Crystal; Space group; Theory; Remark; Formation enthalpy [eV/atom]
tetragonal MoGeSi; P4/mmm; RPA@r2SCAN; -; -0.27
monoclinic Ga3SnCN3; Pm; HSE; doubtful: it includes the strain energy of another functional's geometry; -0.12